Simulation summary

Ge1 O3 Tl2 [P1̄] (carriers: electrons) was studied in hybrid DFT (HSE06), where its effective mass m* of electrons along the axis of smallest mass from the HSE06 hybrid functional equals 0.42 m_e, its largest principal electron effective mass (HSE06) equals 2.22 m_e, its assured conduction-band density of states effective mass at the HSE06 level equals 0.74 m_e, its HSE06 Fermi surface complexity factor for electrons equals 1.2, its assured electron complexity factor (HSE06) equals 1.2 and its min[E_CB2(k) − E_CB1(k)] for k near the CBM (HSE06) equals 0.53 eV.
Within hybrid DFT (HSE06), Ga4 O9 Sc2 [C2/m] (carriers: electrons) is found to have an effective mass m* of electrons along the axis of smallest mass from the HSE06 hybrid functional of 0.34 m_e, a largest principal electron effective mass (HSE06) of 0.79 m_e, an assured conduction-band density of states effective mass at the HSE06 level of 0.42 m_e, a HSE06 Fermi surface complexity factor for electrons of 1, an assured electron complexity factor (HSE06) of 1 and a min[E_CB2(k) − E_CB1(k)] for k near the CBM (HSE06) of 0.63 eV.
Cd1 Cl2 O8 [Pa3̄] (carriers: electrons) was studied in hybrid DFT (HSE06), where its effective mass m* of electrons along the axis of smallest mass from the HSE06 hybrid functional equals 0.49 m_e, its largest principal electron effective mass (HSE06) equals 0.49 m_e, its assured conduction-band density of states effective mass at the HSE06 level equals 0.48 m_e, its HSE06 Fermi surface complexity factor for electrons equals 1, its assured electron complexity factor (HSE06) equals 1 and its min[E_CB2(k) − E_CB1(k)] for k near the CBM (HSE06) equals 1.96 eV.
Within hybrid DFT (HSE06), tin(IV) selenide (SnSe₂) [Fd3̄m] (carriers: electrons) is found to have an effective mass m* of electrons along the axis of smallest mass from the HSE06 hybrid functional of 0.37 m_e, a largest principal electron effective mass (HSE06) of 0.37 m_e, an assured conduction-band density of states effective mass at the HSE06 level of 0.50 m_e, a HSE06 Fermi surface complexity factor for electrons of 1.6, an assured electron complexity factor (HSE06) of 1.6 and a min[E_CB2(k) − E_CB1(k)] for k near the CBM (HSE06) of 0.02 eV.
Within hybrid DFT (HSE06), ordered BeGe₀.₅Si₃.₅O₉ [P1] (carriers: electrons) is found to have an effective mass m* of electrons along the axis of smallest mass from the HSE06 hybrid functional of 0.56 m_e, a largest principal electron effective mass (HSE06) of 1.06 m_e, an assured conduction-band density of states effective mass at the HSE06 level of 0.68 m_e, a min[E_CB2(k) − E_CB1(k)] for k near the CBM (HSE06) of 0.97 eV and a minimum vertical separation between the two lowest conduction bands near the CBM (HSE06, up to 5 eV) of 0.97 eV.
Within hybrid DFT (HSE06), Fe1 Mn1 O24 P6 Sb2 Sn1 [R3] (carriers: electrons) (remark: without spin-orbit coupling) is found to have an effective mass m* of electrons along the axis of smallest mass from the HSE06 hybrid functional of 0.59 m_e, a largest principal electron effective mass (HSE06) of 0.66 m_e, an assured conduction-band density of states effective mass at the HSE06 level of 0.45 m_e, a HSE06 Fermi surface complexity factor for electrons of 0.6, an assured electron complexity factor (HSE06) of 0.6 and a min[E_CB2(k) − E_CB1(k)] for k near the CBM (HSE06) of 0.87 eV.
Ga2Si2O7 [P21/c] (carriers: electrons) was studied in hybrid DFT (HSE06), where its effective mass m* of electrons along the axis of smallest mass from the HSE06 hybrid functional equals 0.39 m_e, its largest principal electron effective mass (HSE06) equals 0.49 m_e, its assured conduction-band density of states effective mass at the HSE06 level equals 0.43 m_e, its HSE06 Fermi surface complexity factor for electrons equals 1, its assured electron complexity factor (HSE06) equals 1 and its min[E_CB2(k) − E_CB1(k)] for k near the CBM (HSE06) equals 1.66 eV.
RbInO2 [Pbca] (carriers: electrons) was studied in hybrid DFT (HSE06), where its effective mass m* of electrons along the axis of smallest mass from the HSE06 hybrid functional equals 0.37 m_e, its largest principal electron effective mass (HSE06) equals 0.37 m_e, its assured conduction-band density of states effective mass at the HSE06 level equals 0.36 m_e, its HSE06 Fermi surface complexity factor for electrons equals 1, its assured electron complexity factor (HSE06) equals 1 and its min[E_CB2(k) − E_CB1(k)] for k near the CBM (HSE06) equals 0.59 eV.
Hg1 S2 Se2 W2 [P3̄m1] (carriers: both) was studied in hybrid DFT (HSE06), where its effective mass m* of electrons along the axis of smallest mass from the HSE06 hybrid functional equals 0.07 m_e, its assured conduction-band density of states effective mass at the HSE06 level equals 1.07 m_e, its HSE06 Fermi surface complexity factor for electrons equals 31.0, its assured electron complexity factor (HSE06) equals 31.0, its min[E_CB2(k) − E_CB1(k)] for k near the CBM (HSE06) equals 1.28 eV and its minimum vertical separation between the two lowest conduction bands near the CBM (HSE06, up to 5 eV) equals 1.28 eV.
Within hybrid DFT (HSE06), ordered CdIn₀.₅Ga₀.₅GeN₃ [P1] (carriers: electrons) is found to have an effective mass m* of electrons along the axis of smallest mass from the HSE06 hybrid functional of 0.17 m_e, a largest principal electron effective mass (HSE06) of 0.18 m_e, an assured conduction-band density of states effective mass at the HSE06 level of 0.17 m_e, a HSE06 Fermi surface complexity factor for electrons of 1, an assured electron complexity factor (HSE06) of 1 and a min[E_CB2(k) − E_CB1(k)] for k near the CBM (HSE06) of 2.63 eV.
Within hybrid DFT (HSE06), stannic sulfate (Sn(SO₄)₂) [P2₁/c] (carriers: electrons) is found to have an effective mass m* of electrons along the axis of smallest mass from the HSE06 hybrid functional of 0.38 m_e, a largest principal electron effective mass (HSE06) of 0.51 m_e, an assured conduction-band density of states effective mass at the HSE06 level of 0.44 m_e, a HSE06 Fermi surface complexity factor for electrons of 1, an assured electron complexity factor (HSE06) of 1 and a min[E_CB2(k) − E_CB1(k)] for k near the CBM (HSE06) of 2.49 eV.
zinc diphosphate (Zn₂P₂O₇) [C2/c] (carriers: electrons) was studied in hybrid DFT (HSE06), where its effective mass m* of electrons along the axis of smallest mass from the HSE06 hybrid functional equals 0.43 m_e, its largest principal electron effective mass (HSE06) equals 0.51 m_e, its assured conduction-band density of states effective mass at the HSE06 level equals 0.45 m_e, its HSE06 Fermi surface complexity factor for electrons equals 1, its assured electron complexity factor (HSE06) equals 1 and its min[E_CB2(k) − E_CB1(k)] for k near the CBM (HSE06) equals 2.04 eV.
La1 N5 Zr3 [Cmcm] (carriers: electrons) was studied in hybrid DFT (HSE06), where its effective mass m* of electrons along the axis of smallest mass from the HSE06 hybrid functional equals 0.32 m_e, its largest principal electron effective mass (HSE06) equals 0.73 m_e, its assured conduction-band density of states effective mass at the HSE06 level equals 0.48 m_e, its HSE06 Fermi surface complexity factor for electrons equals 1, its assured electron complexity factor (HSE06) equals 1 and its min[E_CB2(k) − E_CB1(k)] for k near the CBM (HSE06) equals 0.39 eV.
Within hybrid DFT (HSE06), Zn4Be6Ge3Si7N20 [Pm] (carriers: electrons) is found to have an effective mass m* of electrons along the axis of smallest mass from the HSE06 hybrid functional of 0.38 m_e, a largest principal electron effective mass (HSE06) of 0.65 m_e, a m*_DOS,e (HSE06) of 0.42 m_e, an assured conduction-band density of states effective mass at the HSE06 level of 0.42 m_e, a HSE06 Fermi surface complexity factor for electrons of 0.9 and an assured electron complexity factor (HSE06) of 0.9.
Al5 Ga2 Ir1 O12 [P1̄] (carriers: electrons) was studied in hybrid DFT (HSE06), where its effective mass m* of electrons along the axis of smallest mass from the HSE06 hybrid functional equals 0.39 m_e, its largest principal electron effective mass (HSE06) equals 0.45 m_e, its assured conduction-band density of states effective mass at the HSE06 level equals 0.40 m_e, its HSE06 Fermi surface complexity factor for electrons equals 1, its assured electron complexity factor (HSE06) equals 1 and its min[E_CB2(k) − E_CB1(k)] for k near the CBM (HSE06) equals 0.83 eV.